Simulation summary

r2SCAN+rVV10//rev-vdW-DF2 predicts that SiH4 adsorbed on Ni-terminated δ-Ni2Si(100) (axes b < a < c) precovered with 1.9 (EtCp) per nm² (1.57 nm² cell) (remark: the same calculation in rev-vdW-DF2 missed its lab check on clean surfaces; it may split as it lands) has a ΔE_ads (negative for stable adsorption) of -1.51 eV.
rev-vdW-DF2 gives N2O adsorbed on Ru(0001), with a full layer of H in fcc hollows (coverage 0.99 per nm², intact) (remark: not checked against measurements) a binding energy to the surface (negative if bound) of -0.16 eV.
rev-vdW-DF2 predicts that HF adsorbed on Mo(110), with half a layer of O in threefold hollows (2×1) (coverage 0.89 per nm², intact) (remark: not checked against measurements; at best metastable, as a reacted form is lower in r2SCAN+rVV10) has a binding energy to the surface (negative if bound) of -0.40 eV.
r2SCAN+rVV10 gives CO-adsorbed hydroxylated α-Al2O3 (0001) surface, 15.3 bridging OH groups/nm² (coverage 0.73 × 10¹⁴ cm⁻², molecular state) (remark: not checked against measurements) a binding energy to the surface (negative if bound) of -0.23 eV.
HSE06-D3//r2SCAN+rVV10 predicts that AlMe adsorbed on α-cristobalite SiO2(101) with 4.9 single silanols per nm² (coverage 0.61 × 10¹⁴ cm⁻², molecular state) (remark: the same calculation in r2SCAN+rVV10 missed its lab check) has a binding energy to the surface (negative if bound) of -0.84 eV.
r2SCAN+rVV10 predicts that acetic acid adsorbed on Si(110), with one H on each top Si atom (coverage 0.80 per nm², intact) (remark: not checked against measurements; at best metastable, as a reacted form is lower in r2SCAN+rVV10) has a binding energy to the surface (negative if bound) of -0.27 eV.
rev-vdW-DF2 gives C2F6 on clean Cu(111) (coverage 1.14 × 10¹⁴ cm⁻², molecular state) (remark: the same calculation in r2SCAN+rVV10 missed its lab check) a binding energy to the surface (negative if bound) of -0.18 eV.
ωB97M-V//r2SCAN+rVV10 predicts that ZrCl4 on an a-Si3N4 slab with 4.3 NH2 and 4.3 NH per nm² (coverage 0.86 × 10¹⁴ cm⁻², molecular state) (remark: not checked against measurements; one small patch, and a learned potential made the glass; the surface is metastable, as it has a lower form) has a binding energy to the surface (negative if bound) of -2.28 eV.
rev-vdW-DF2 gives N2O on the TiN(111) surface passivated by a complete layer of NH where the next N layer would be (coverage 1.08 × 10¹⁴ cm⁻², molecular state) (remark: not checked against measurements; an idealized termination) a binding energy to the surface (negative if bound) of -0.16 eV.
optB88-vdW//rev-vdW-DF2 predicts that C2H2 on B/Ir(111) at an B precoverage of 23.3 atoms/nm² (simulation cell of 1.03 nm² in the surface plane) (remark: the same calculation in rev-vdW-DF2 missed its lab check on clean surfaces; the surface itself rearranges; the layer rearranges into a higher form than its reference, and a lower one may exist; the search may have missed a lower arrangement of the layer) has a ΔE_ads (negative for stable adsorption) of -3.89 eV and an E_ads − E_ads(clean surface), positive if weaker of -1.00 eV.
RPBE//rev-vdW-DF2 predicts that cyclo[CH2CH2CH2CHCH] adsorbed on Al-terminated γ-TiAl(110) (remark: the same calculation in rev-vdW-DF2 missed its lab check) has a ΔE_ads (negative for stable adsorption) of 0.10 eV and a formation energy relative to CH4(g) and H2(g) of 5.48 eV.
RPA+rSE@PBEsol//r2SCAN+rVV10 gives SiH4 on clean monoclinic HfO2(-111) (coverage 0.76 × 10¹⁴ cm⁻², molecular state) (remark: not checked against measurements; at best metastable, as a reacted form is lower in r2SCAN+rVV10) a binding energy to the surface (negative if bound) of -0.72 eV.